Compound; Case; Theory; Remark; Result
SiPh(OMe)3 adsorbed on amorphous Al2O3 with 7.2 OH per nm²; coverage 0.45 per nm², intact; HSE06-D3//r2SCAN+rVV10; "not checked against measurements; one small patch, and a learned potential made the glass; the surface is metastable, as it has a lower form"; adsorption energy (negative if bound) -1.71 eV
adsorbed CF on bare Ru(0001); intact molecule, surface coverage 0.99 nm^-2; vdW-DF2; the same calculation in r2SCAN+rVV10 missed its lab check; adsorption energy (negative if bound) -4.55 eV
N2H4 adsorbed on Mo(110) with an O precoverage of 10.7 nm⁻²; 1.12 nm² surface supercell; r2SCAN+rVV10//rev-vdW-DF2; "the same calculation in rev-vdW-DF2 missed its lab check on clean surfaces; the layer has a lower arrangement that the search missed"; "adsorption energy (negative if bound) -2.12 eV; change in adsorption energy from the clean surface (positive if weaker) -0.24 eV"
adsorbed CH3Cl on bare Cu(111); intact molecule, surface coverage 1.14 nm^-2; rev-vdW-DF2; the same calculation in r2SCAN+rVV10 missed its lab check; adsorption energy (negative if bound) -0.32 eV
Cr(acac)3 adsorbed on α-cristobalite SiO2(101) with 4.9 single silanols per nm²; intact molecule, surface coverage 0.61 nm^-2; ωB97M-V//r2SCAN+rVV10; the same calculation in r2SCAN+rVV10 missed its lab check; adsorption energy (negative if bound) -1.53 eV
SiF4 adsorbed on AlN(0001), with NH2 on three in four of the top Al atoms and NH3 on the rest; coverage 1.00 per nm², intact; HSE06-D3//r2SCAN+rVV10; "not checked against measurements; the slab has an unscreened polarization field"; adsorption energy (negative if bound) -0.30 eV
SiH4 adsorbed on the clean, buckled-dimer Ge(100)-p(2×2) surface; intact molecule, surface coverage 0.78 nm^-2; RPA+rSE@PBEsol//r2SCAN+rVV10; not checked against measurements; adsorption energy (negative if bound) -0.30 eV
C2H6 on a-Si3N4 with 4.3 NH2 and 4.3 NH per nm²; intact molecule, surface coverage 0.86 nm^-2; ωB97M-V//r2SCAN+rVV10; "not checked against measurements; one small patch, and a learned potential made the glass; the surface is metastable, as it has a lower form"; adsorption energy (negative if bound) -0.34 eV
W(NtBu)2(NMe2)2 adsorbed on Si(110), with one H on each top Si atom; coverage 0.60 per nm², intact; rev-vdW-DF2//r2SCAN+rVV10; not checked against measurements; adsorption energy (negative if bound) -0.64 eV
AlCl3 on the fluorinated (001) surface of monoclinic HfO2 carrying 7.6 bridging F atoms per nm²; intact molecule, surface coverage 0.95 nm^-2; RPA+rSE@PBEsol//r2SCAN+rVV10; "not checked against measurements; one of several forms of this termination; counts from the monomer, though the vapour can be largely dimers; the surface is metastable, as it has a lower form"; adsorption energy (negative if bound) -2.36 eV
atomic H adsorbed on hydroxylated monoclinic ZrO2(-111), with 2.3 terminal OH, 2.3 bridging OH and 2.3 H2O per nm²; coverage 0.75 per nm²; ωB97M-V//r2SCAN+rVV10; not checked against measurements; "adsorption energy (negative if bound) -0.77 eV; adsorption energy (against half a free H2 molecule) 1.58 eV"
HCl adsorbed on GaN(0001), with NH2 on three in four of the top Ga atoms and NH3 on the rest; coverage 0.95 per nm², intact; RPBE-D3//r2SCAN+rVV10; "not checked against measurements; the slab has an unscreened polarization field; at best metastable, as a reacted form is lower in r2SCAN+rVV10"; adsorption energy (negative if bound) -0.14 eV
trisilylamine adsorbed on W(110), with half a layer of O in threefold hollows (2×1); coverage 0.88 per nm², intact; rev-vdW-DF2; "not checked against measurements; at best metastable, as a reacted form is lower in r2SCAN+rVV10"; adsorption energy (negative if bound) -0.85 eV
ZrCl4 on the fully Si–OH terminated 4H-SiC(0001) surface; intact molecule, surface coverage 1.02 nm^-2; RPBE-D3//r2SCAN+rVV10; "not checked against measurements; an idealized termination"; adsorption energy (negative if bound) -0.41 eV
tBuCOOH adsorbed on TiN(111), with a full layer of NH in the places of the next N; intact molecule, surface coverage 1.08 nm^-2; vdW-DF2; "not checked against measurements; an idealized termination"; adsorption energy (negative if bound) -0.48 eV
Al(CH3CH(CH2)CH3)Cl2 on the Al/Co-terminated CoAl(110) surface; -; r2SCAN+rVV10//rev-vdW-DF2; "the same calculation in rev-vdW-DF2 missed its lab check; some starts fell apart, so it may be short-lived; the slab's lower magnetic state isn't used"; "adsorption energy (negative if bound) -2.18 eV; formation energy (against Al(s), CH4(g), HCl(g) and H2(g)) -1.54 eV"